At the SevenNet-l3i5 (machine-learned potential) level, BiInSbAsSeTe5 (No. 6) (remark: doubtful: it includes the strain energy of another functional's geometry) shows an energy of mixing from Bi2SbAsSeTe5 and In2SbAsSeTe5 in the Pm structure of -3.946 meV/atom.